Simulation summary

Formula & Symmetry & System & Theory & Remark & Result \\
\hline
TaMnCo₂ & Fm3̄m, cubic & (110) surface plane, 8.3-Å-thick slab & vdW-DF-C09 & - & mean density of states in a window of roughly ±0.2 eV centred on E_F 0.849 states/eV per atom; spin polarization ratio near the Fermi energy -3.77 %; maximum site-projected spin moment 3.528 μB \\
2H-TaS₂ & - & Zr_Ta, substituted fraction x = 1/8 & r2SCAN+rVV10 & doubtful: the cells may differ in a second way, such as a distortion that only some of them made, so their differences needn't come from the stated change & mean density of states in a window of roughly ±0.4 eV centred on E_F 0.525 states/eV per atom \\
Ni2AgIn & P-3m1 & Sn substituting for In (6-fold site), 1 in 9 & N12 & - & mean density of states in a window of roughly ±0.4 eV centred on E_F 0.771 states/eV per atom \\
CuIn₂Bi₂ & C2/c, monoclinic & Mg_In, substituted fraction x = 1/12 & LDA & - & mean density of states in a window of roughly ±0.4 eV centred on E_F 0.385 states/eV per atom \\
Nb₂Mo₃Si₁₀ & Fmmm, orthorhombic & neutral Si_Mo (site 1 of 2), 45-atom supercell & GGA-PBEsol & - & mean density of states in a window of roughly ±0.4 eV centred on E_F 0.231 states/eV per atom \\
ordered In₀.₈₇₅Al₀.₁₂₅P & Fmm2, orthorhombic & - & HSE & - & formation energy from the elements -0.38 eV per atom \\
Sr3Ag2Ga7 & C2/m & neutral Ga vacancy (7-fold site), 36-atom cell, from the pure elements & r²SCAN & - & E_f 1.06 eV \\
Pd₂Ni & - & (001)-cut slab, film thickness ~12 Å, {110}-oriented with respect to the parent cubic axes, Rh in place of the outermost Pd & LDA & - & mean density of states in a window of roughly ±0.2 eV centred on E_F 1.711 states/eV per atom; spin polarization ratio near the Fermi energy -50.74 %; maximum site-projected spin moment 1.045 μB \\
Ca₂Ni₆GeC & R3̄m, rhombohedral & - & LDA & - & mean density of states in a window of roughly ±0.4 eV centred on E_F 0.518 states/eV per atom \\
CrIr₃ & Pm3̄m, cubic & Ta_Ir, substituted fraction x = 1/24 & GGA-PBEsol & - & substitutional energy -0.20 eV \\
Ba₂RuRhGe₂ & P4̄m2, tetragonal & Pt_Rh, substituted fraction x = 1/4 & GGA-PBEsol & doubtful & cell parameter along the c axis 8.399 Å \\
KCdN₃O₆ & R3, rhombohedral & neutral v_N, 33-atom supercell & HSE & - & avg. 1NN radial relaxation around the defect (+ outward, − inward) -0.601 Å; largest atomic shift in the host crystal 0.971 Å \\
Ta8Zn & I4/mmm & (100) surface, 9.6 Å film & GGA-PBEsol & - & workfunction 4.03 eV \\
Zr₂CuSi₄ & Cmcm, orthorhombic & Hf_Zr (10-fold site), 12.5% Hf-doped & r²SCAN & - & length of lattice vector a 3.686 Å; cell length b 33.03 Å; cell parameter along the c axis 3.669 Å; mean distance between the dopant and its 10 nearest neighbours 2.805 Å; per-atom volume change ΔV/V_0 -0.295 % \\
SnPtS₃Te & Cm, monoclinic & Bi_Te (site 1 of 2), substituted fraction x = 1/4 & r2SCAN+D3(BJ) & - & length of lattice vector a 25.29 Å; cell length b 3.612 Å; cell parameter along the c axis 6.447 Å; mean distance between the dopant and its 3 nearest neighbours 2.770 Å; per-atom volume change ΔV/V_0 0.068 % \\
Pt7In3 & P-1 & Au substituting for Pt (site 1 of 4), 1 in 21 & WC & doubtful: it includes the strain energy of another functional's geometry & substitutional energy 0.31 eV \\